GdIn in P4/mmm
functional: r2SCAN
average partial charge on gadolinium by Bader partitioning: 1.14 e
average partial charge on indium by Bader partitioning: -1.14 e

Al4 Cu3 La2 Zn1 in No. 115
functional: r2SCAN
average partial charge on lanthanum by Bader partitioning: 1.46 e
average partial charge on copper by Bader partitioning: -1.75 e
average partial charge on zinc by Bader partitioning: -1.08 e
average partial charge on aluminum by Bader partitioning: 0.85 e

In2 Pd3 Se2 in No. 166
functional: r2SCAN
average partial charge on palladium by Bader partitioning: -0.22 e
average partial charge on indium by Bader partitioning: 0.77 e
average partial charge on selenium by Bader partitioning: -0.45 e

Mg3 Sc2 Y1 in No. 123
functional: r2SCAN
average partial charge on yttrium by Bader partitioning: 1.00 e
average partial charge on scandium by Bader partitioning: 0.89 e
average partial charge on magnesium by Bader partitioning: -0.92 e